SnZnTe2 (R3m), 2D form, 1-layer by DFT-LDA → reciprocal of the direction-averaged inverse hole effective mass 0.177 m₀